Simulation summary

| Crystal | System | Theory | Remark | Energy with respect to surface-adsorbed N [eV] |
|---|---|---|---|---|
| interstitial nitrogen just below the molybdenum (100) surface | areal nitrogen concentration 1.3 nm⁻², lowest-energy configuration with the atom in the first 2.15 Å below the surface | RPBE on rescaled rev-vdW-DF2 geometries | the same calculation in rev-vdW-DF2 missed its lab check on pure metals; run without spin, though it may be magnetic; reference state: run without spin, though it may be magnetic | 2.09 |